Simulation summary

compound	case	method	remark	surface formation energy with respect to the bulk and H2 molecules [J m-2]
Ge	(110) surface plane, hydrogen-terminated film, 4.0 Å thick	rSCAN	doubtful: it includes the strain energy of another functional's geometry	0.314
2H-SiC	(10-10) surface plane, hydrogen-terminated film, 13.3 Å thick	LDA	doubtful: it includes the strain energy of another functional's geometry	-0.113
wurtzite SiGe	(11-20) surface plane, hydrogen-terminated film, 9.9 Å thick	SevenNet-0 (machine-learned potential)	-	0.139